First-principles data

- orthorhombic Y2IrPdIn4 [#38]: r²SCAN C_abs/V of a small sphere in water (400–700 nm) 16 μm²/μm³, C_abs/V of a small sphere in water (700–1350 nm) 6.0 μm²/μm³
- orthorhombic Sr2ZnAl [#38]: r²SCAN C_abs/V of a small sphere in water (400–700 nm) 27 μm²/μm³, C_abs/V of a small sphere in water (700–1350 nm) 9.0 μm²/μm³
- monoclinic La7Sn3 [#12]: r²SCAN C_abs/V of a small sphere in water (400–700 nm) 16 μm²/μm³, C_abs/V of a small sphere in water (700–1350 nm) 5.5 μm²/μm³
- PdAgZn2 [P2/m]: r²SCAN C_abs/V of a small sphere in water (400–700 nm) 33 μm²/μm³, C_abs/V of a small sphere in water (700–1350 nm) 1.4 μm²/μm³
- Sc2Ni3Ru [R-3m]: r²SCAN C_abs/V of a small sphere in water (400–700 nm) 14 μm²/μm³, C_abs/V of a small sphere in water (700–1350 nm) 3.6 μm²/μm³
- fcc niobium dihydride: r²SCAN C_abs/V of a small sphere in water (400–700 nm) 16 μm²/μm³, C_abs/V of a small sphere in water (700–1350 nm) 7.0 μm²/μm³
- Ti5Te [P-62m]: r²SCAN C_abs/V of a small sphere in water (400–700 nm) 11 μm²/μm³, C_abs/V of a small sphere in water (700–1350 nm) 4.1 μm²/μm³
- orthorhombic Cr2Co3Ni3 [#47]: r²SCAN C_abs/V of a small sphere in water (400–700 nm) 8.8 μm²/μm³, C_abs/V of a small sphere in water (700–1350 nm) 3.0 μm²/μm³
- cubic FeRhIrAl [#216]: r²SCAN C_abs/V of a small sphere in water (400–700 nm) 9.3 μm²/μm³, C_abs/V of a small sphere in water (700–1350 nm) 4.8 μm²/μm³
- cubic Laves phase HoPt2: r²SCAN C_abs/V of a small sphere in water (400–700 nm) 10 μm²/μm³, C_abs/V of a small sphere in water (700–1350 nm) 5.6 μm²/μm³
- La2Rh4Ge3As [P-4m2]: r²SCAN C_abs/V of a small sphere in water (400–700 nm) 19 μm²/μm³, C_abs/V of a small sphere in water (700–1350 nm) 6.2 μm²/μm³
- orthorhombic Y3Zn2Ga9 [#71]: r²SCAN C_abs/V of a small sphere in water (400–700 nm) 11 μm²/μm³, C_abs/V of a small sphere in water (700–1350 nm) 3.6 μm²/μm³